Within harmonic transition-state theory on r2SCAN+rVV10//rev-vdW-DF2, the reaction N2H4* → 2 NH2* on Rh(111) precovered with 1.3 (Cp) per nm² (1.57 nm² cell) (remark: the same calculation in rev-vdW-DF2 missed its lab check on clean surfaces' barriers; the slab's lower magnetic state isn't used) is found to have a log10 of the forward rate constant in s⁻¹ (200 °C) of 9.4, a log10 of the forward rate constant in s⁻¹ (300 °C) of 10.1, a log10 of the forward rate constant in s⁻¹ (400 °C) of 10.6 and a log10 of the backward rate constant in s⁻¹ (300 °C, per site at unit coverages) of -3.9. Within PBE0-D3(BJ) on r2SCAN+rVV10 geometries, the reaction W-O + HCl → W-Cl + H-O of one molecule with one W-O bond in amorphous WO3 (at one 1.69 Å bond picked as typical, with the attacked W bonded to 5 O, and the leaving O to 1 W) (remark: barely checked against measurements; a learned potential made the glass; its cells are open ones, with large voids; probably about 0.2 eV too low, to judge by coupled cluster on molecules; the search is unsure in glasses with a metal; the attacked bond doesn't fully break) is found to have a transition-state energy (relative to the free gas and the empty glass) of 0.69 eV and an activation barrier (from the molecule's lowest state beside the bond) of 0.57 eV. The band of the rock of CH3 bonded to three Ru (the lower in wavenumber of 2 such; one mode per cell) at the reacting site after the step AlMe2(OiPr) → AlMe(OiPr)* + Me* on adsorbate-free Ru(0001) (lateral cell size 1.0 nm²) was studied in DFT-PBEsol (remark: such values missed their lab check in r2SCAN+rVV10; the product may have lower forms), where its harmonic wavenumber equals 414 cm-1. A Ga atom (bonded to 4 O at 1.80 to 1.90 Å) (the 5th highest in coupling of 5 such) in amorphous In-Ga oxide (In:Ga = 1:2) (defect-free, quenched sample 6) was studied in HSE06 on r2SCAN geometries (remark: such values missed their lab check; a learned potential made the glass), where its quadrupole coupling C_Q of ⁷¹Ga equals -21.4 MHz. The mean spectrum of 64 random O atoms in amorphous mixed oxide of indium, gallium and zinc in the atomic proportions 2:2:1 (defect-free model, absolute energies fixed by the experimental peak of ZnO, 1 eV broadening applied) was studied in r2SCAN with half a core hole (remark: not checked against measurements; a learned potential made the glass), where its peak cross-section of the O K-edge absorption (1st of 2 peaks) equals 0.91 Mb and its peak cross-section of the O K-edge absorption (2nd of 2 peaks) equals 0.95 Mb. P42/nmc tetragonal HfO2 containing 6.25% aluminum and 3.12% tungsten on the metal sites (stress-free, Hf29Al2WO64 SQS supercell, one configuration) was studied in DFT-PBEsol (remark: the same calculation in r2SCAN+rVV10 missed its lab check; the tetragonal cell is distorted, and is tetragonal only on average), where its energy relative to the polar Pca21 phase equals 18.4 meV per formula unit. Within rev-vdW-DF2, hexagonal MoSi2(10-11), Si termination, with F in a subsurface interstitial site (F coverage 5.6 atoms/nm² (4 per cell), most weakly bound atom at its most stable subsurface site within 2.15 Å of the surface, the rest staying adsorbed) (remark: metastable, as a structure with a displaced host atom lies lower) is found to have a vibrational frequency of F in the fixed host (lowest of three modes) of 209 cm⁻¹, a vibrational frequency of F in the fixed host (middle of three modes) of 347 cm⁻¹ and a vibrational frequency of F in the fixed host (highest of three modes) of 526 cm⁻¹. Within PBEsol on r2SCAN geometries, Os migration by the vacancy mechanism in MoP (P-6m2) (on Mo's site, paired with a vacancy of Mo, rich limits set by the pure elements or spontaneous vacancies, ignoring other compounds) (remark: the same calculation in r2SCAN missed its lab check; a structure wasn't relaxed in its final electronic state; diffusion in real samples may be far faster) is found to have an activation energy of diffusion with equilibrium vacancies (Mo-rich) of 6.32 eV and an activation energy of diffusion with equilibrium vacancies (P-rich) of 4.79 eV. Within LAK on r2SCAN geometries, an O atom (bonded to 1 In, 1 Ga and 2 Zn; 3.13 Å from the defect) at an O vacancy with one H 4.0 Å away (charge +1; as H on metal; the missing O was bonded to 1 In and 2 Zn; the metals nearest to the vacant site are Zn at 1.8 Å, In at 2.2 Å, Zn at 2.3 Å, In at 2.8 Å and Ga at 3.1 Å) in amorphous InGaZnO4 (cooled at 270 K/ps) (remark: such values missed their lab check; a learned potential made the glass; includes a lasting rearrangement of the glass) is found to have a quadrupole coupling C_Q of ¹⁷O of 3.61 MHz. Pt_Zn in ZnO (charge state -1, 1 unpaired electron, off-center Pt) was studied in PBEsol (partly with r2SCAN force constants) + T-matrix (remark: not checked against measurements; the defect's scattering is probably a little low; a charged defect's resonance can depend on the cell's size; leaves out scattering by the defect's spin or reorientation), where its lowest resonant phonon-scattering frequency (sharp or broad, from the scattering phase shifts) equals 1.0 THz. Sc,H-codoped monoclinic Hf0.5Zr0.5O2 (P21/c) with Sc on 6.25% of cation sites and H on 3.12% of anion sites (stress-free, Hf15Zr15Sc2O62H2 SQS supercell, one configuration) was studied in r2SCAN+rVV10, where its effective coordination number of Sc equals 6.8, its mean bond length of Sc equals 2.146 Å, its effective coordination number of Hf equals 6.8, its mean bond length of Hf equals 2.125 Å, its effective coordination number of Zr equals 6.7 and its mean bond length of Zr equals 2.136 Å. Within PBEsol on r2SCAN geometries, vacancy-mediated Be diffusion in WC (P-6m2, #187) (C sublattice, paired with V_C, rich limits at the elemental references or the onset of spontaneous vacancy formation, other compounds not considered) (remark: the same calculation in r2SCAN missed its lab check; diffusion in real samples may be far faster) is found to have an activation energy of diffusion with equilibrium vacancies (W-rich) of 4.79 eV and an activation energy of diffusion with equilibrium vacancies (C-rich) of 5.28 eV. Within DFT-HSE06, a complex of a substitutional vanadium impurity at the Si site and a Si-on-C antisite in 4H-SiC (ground-state structure at each charge state q) (remark: not checked against measurements) is found to have a relaxation volume (charge +1, Fermi level at the valence band top) of 14.7 Å³, a relaxation volume (charge +1, Fermi level at the conduction band bottom) of 15.1 Å³, a slope of the formation energy with tensile biaxial strain in the (001) plane (charge +1, Fermi level at the valence band top) of -555 meV/% and a slope of the formation energy with tensile strain under uniaxial stress along [100] (charge +1, Fermi level at the valence band top) of -220 meV/%. CHN(CH)CHCHN* → CHN(C)CHCHN* + H* on Co/Si-terminated CoSi2(110) was studied in r2SCAN+rVV10//rev-vdW-DF2 (remark: the same calculation in rev-vdW-DF2 missed its lab check), where its activation barrier from the adsorbed reactant equals 0.94 eV. Within r2SCAN+rVV10//rev-vdW-DF2, the reaction Ni(Me-amd)2* → Ni(CH3NC(CH3)NCH2)(Me-amd)* + H* on Ni/Si-terminated NiSi(111) precovered with 2.6 Si per nm² (1.54 nm² cell, Me-amd: N,N'-dimethylacetamidinate) (remark: the same calculation in rev-vdW-DF2 missed its lab check on clean surfaces' barriers; the saddle has no imaginary mode on a rigid slab; DFT didn't follow the whole path) is found to have an energy of the transition state relative to the gas-phase reactant of -1.46 eV. Within ωB97X-D3(BJ), the protonolysis reaction MoCl3F(g) + HF(g) → MoCl2F2(g) + HCl(g) is found to have a reaction entropy at 298 K and 1 bar of 8.5 J/(mol K) and a zero-point contribution to the reaction enthalpy of -4.7 kJ/mol. The Lu_Hf-Lu_Hf complex in monoclinic HfO2 (total magnetization (μB): 1 for q = -1, 0 for q = -2, metastable minimum for q = -1) was studied in DFT-HSE06 (remark: one charge is never the lowest (negative U); the pair isn't bound at some charges), where its mass-weighted displacement ΔQ between the charge states (-1/-2) equals 3.40 amu^½ Å and its largest displacement of an atom between the charge states (-1/-2) equals 0.16 Å. Within LAK on r2SCAN geometries, an O atom (bonded to 2 Ga and 2 Zn; 3.93 Å from the defect) at interstitial H (charge -1; as H on metal; nearest metals Zn at 1.6 Å, Zn at 1.8 Å, Ga at 3.1 Å, Ga at 3.2 Å and Zn at 3.3 Å) in amorphous Ga-Zn oxide (Ga:Zn = 1:1) (remark: such values missed their lab check; a learned potential made the glass; usually not the lowest form at this charge) is found to have a quadrupole coupling C_Q of ¹⁷O of 3.18 MHz. Within DFT-r2SCAN, AlAs (F-43m, #216) (uniaxial tension along [111] superimposed on a constant hydrostatic tensile stress of 2 GPa, other stress components relaxed, stress and strain relative to the hydrostatic state) is found to have a transverse strain (along [1-10], at 1% tensile strain) of -0.2 %, a transverse strain (along [1-10], at 2.5% tensile strain) of -0.4 %, a transverse strain (along [1-10], at 5% tensile strain) of -0.7 %, a transverse strain (along [1-10], at 7.5% tensile strain) of -1.0 %, a transverse strain (along [1-10], at 10% tensile strain) of -1.2 % and a transverse strain (along [1-10], at 12.5% tensile strain) of -1.3 %. A free-standing 1.17 nm thick (10-10) film of Pt2Al3 (P-3m1) (10 atomic layers, both faces Al-terminated) was studied in DFT-r2SCAN (remark: this method missed its lab check on elements' work functions), where its work function equals 3.87 eV. a free-standing (001) film of 6 cation layers cut from polar orthorhombic (Pca21) Hf0.5Zr0.5O2 (polar axis c, Hf and Zr in alternate planes, with 1 × (O replaced by 2 F) on each face per 26 Å² cell, faces named by its polarization as cut) was studied in r2SCAN on r2SCAN+rVV10 geometries (remark: not checked against measurements; the film left that phase as it relaxed, and what it became depends on the search), where its excess energy per surface area (mean of both faces, relative to the crystal and free HF and H2O at 0 K) equals -0.217 J/m², its energy relative to the bulk monoclinic (P21/c) phase and free HF and H2O at 0 K equals -4.5 meV per cation and its vacuum level at the polarization's positive face minus that at its negative face equals 0.00 eV. Within harmonic transition-state theory on rev-vdW-DF2, (CH3)3CNH2* → (CH3)3CNH* + H* on Mo(110) precovered with 10.7 O/nm² (simulation cell of 1.12 nm² in the surface plane) (remark: this method missed its lab check on clean surfaces' barriers; the layer has a lower arrangement that the search missed; the barrier may be too high, as the path starts above the reactants' lowest state; the layer rearranges into a higher form than its reference, and a lower one may exist; any barrier to entering the layer is left out; may be too fast, as any rise to the separated fragments isn't counted) is found to have a log10 of the reaction probability per collision from the gas (300 °C, if the layer doesn't block it) of -3.2. Within DFT-HSE06, Ni on La's site in hexagonal La2O3 (P-3m1) (charge 0, spin 3/2, about C3v symmetry, nucleus: Ni with 4 O at 1.86 to 1.94 Å, part of the defect and with the most spin) is found to have a net spin on the atom (in its Voronoi cell) of 2.076 electrons, a net s spin on the atom (in its PAW sphere) of 0.006 electrons, a net p spin on the atom (in its PAW sphere) of 0.027 electrons and a net d spin on the atom (in its PAW sphere) of 1.986 electrons. Within RPBE on rescaled r2SCAN geometries, the Zn-Cl pair (Zn on Cu's site and Cl on Cu's site) in Cu (Fm-3m) (108-site supercell, 4.39 Å apart, on lattice sites 4.37 Å apart, sharing 2 host neighbours) (remark: the same calculation in r2SCAN missed its lab check on indium's pairs in Cu and Ag) is found to have a binding energy (positive if they attract) of 0.000 eV. Within r2SCAN molecular dynamics, the recoil ejection of Co from the surface of bare Co(0001) (kick along the outward normal to the Co atom, which has 9 Co-Co bonds to the surface and is outermost, 0.63 nm² cell at 0 K) (remark: not checked against measurements) is found to have an outward kinetic energy left to the Co once it has escaped (estimated after a recoil of 6.708 eV) of 0.30 eV and an outward kinetic energy left to the Co once it has escaped (estimated after a recoil of 8.647 eV) of 2.33 eV. An O atom (bonded to 1 In and 2 Ga; 3.06 Å from the defect) at interstitial H (charge +1; as a hydroxyl; nearest metals Ga at 2.3 Å, Ga at 2.5 Å, Ga at 2.6 Å, Ga at 2.7 Å and Ga at 2.9 Å) in amorphous InGaO_x (In/Ga = 1/5) was studied in LAK on r2SCAN geometries (remark: such values missed their lab check; a learned potential made the glass), where its quadrupole coupling C_Q of ¹⁷O equals 5.49 MHz. the gas-phase ligand exchange Ru(MeCp)2 + Al(CH3)3 → Ru(MeCp)(CH3) + Al(MeCp)(CH3)2 was studied in transition-state theory with Eckart tunneling on ωB97M-V//ωB97X-D3(BJ) (remark: not checked against measurements; in ωB97M-V at 300 °C it's limited by the products' separation, so only an upper bound; one step's saddle wasn't found in DFT), where its log10 of the rate constant in cm³ molecule⁻¹ s⁻¹ (100 °C, high-pressure limit) equals -49.2, its log10 of the rate constant in cm³ molecule⁻¹ s⁻¹ (200 °C, high-pressure limit) equals -40.3, its log10 of the rate constant in cm³ molecule⁻¹ s⁻¹ (300 °C, high-pressure limit) equals -34.4 and its log10 of the rate constant in cm³ molecule⁻¹ s⁻¹ (400 °C, high-pressure limit) equals -30.3. Within RPBE on r2SCAN geometries, Bi_Hf in Hf (P6_3/mmc, #194) (remark: not checked against measurements) is found to have a solution energy (against bulk Bi) of 0.09 eV. Se_O in monoclinic ZrO2 (O site in a shell of 4 Zr, mean radius 2.21 Å, charge states +4 and +3 with net moments of 0 μB and 1 μB respectively, the +3 state being metastable) was studied in DD-r2SCAN + one-dimensional multiphonon theory with HSE06 coupling (remark: it has rearranged away from the named sites; one charge is never the lowest (negative U); the host also self-traps holes; the repulsion is overstated; depends on where the coupling is taken; such values missed their lab check badly, and real capture can be far faster), where its direct multiphonon capture cross-section at 300 K (hole capture at charge +3) equals 2.6e-24 cm². The reaction Hf-O + NH3 → Hf-NH2 + H-O of one molecule with one Hf-O bond in amorphous HfAl2O5 (at one 3.89 Å bond picked for a low transition state, with the attacked Hf bonded to 6 O, and the leaving O to 1 Al and 2 Hf at angles of 64°, 67° and 134° to the bond, in the product) was studied in r2SCAN+rVV10 (remark: a learned potential made the glass; other bonds change too; the attacked bond doesn't fully break), where its Bader charge of the attacked Hf equals 2.62 e, its Bader charge of the leaving O equals -1.43 e, its Bader charge of the molecule's N equals -1.45 e and its Bader charge of the transferred H equals 0.62 e. a pseudomorphic Cu overlayer on clean cubic TaN(100) (film thickness 1 ML) was studied in r2SCAN+rVV10 (remark: depends on the slab's thickness, as the crystal is unstable; includes a change of the substrate itself; a soft, vacancy-free slab, unlike the real crystal), where its Bader charge per atom of the first layer equals -0.10 e. Within one-shot HSE06 on r2SCAN+rVV10 orbitals and geometries, a free-standing (101) film of 6 cation layers cut from anatase (I41/amd) TiO2 (2×1 cell, bare, doped with 1 Ge for Ti per 39 Å² cell, dopants in the outermost cation layer) (remark: the same calculation in r2SCAN+rVV10 missed its lab check) is found to have a segregation energy from the film's middle (negative if favorable) of 0.054 eV per Ge.